DFT results

We ran DFT-r2SCAN on a substitutional antimony impurity at the copper site in CuAl2 in I4/mcm, no. 140 and found that its Bader charge of Sb is -1.68 e, its magnetic moment of Sb is 0 μB, its relaxation volume is 21.9 Å³, its shortest Sb-Cu distance is 2.48 Å and its shortest Sb-Al distance is 2.81 Å.

When antimony interstitial migration in NbC in Fm-3m, no. 225 is calculated with DFT-r2SCAN, the Bader charge of Sb (in the lowest state) is -0.69 e, the magnetic moment of Sb (in the lowest state) is 0 μB, the relaxation volume (in the lowest state) is 30.9 Å³, the shortest Sb-Nb distance (in the lowest state) is 2.53 Å and the shortest Sb-C distance (in the lowest state) is 3.05 Å.

We ran DFT-r2SCAN on an extra Sb atom in amorphous W36Si14N50 (relaxed from the largest voids, mean over sites) (remark: a learned potential made the glass) and found that its Bader charge of Sb (at the easiest hop's saddle) is 0.37 e, its Bader volume of Sb (at the easiest hop's saddle) is 21.5 Å³, its magnetic moment of Sb (at the easiest hop's saddle) is 0 μB and its distance from Sb to its nearest atom (at the easiest hop's saddle) is 2.32 Å.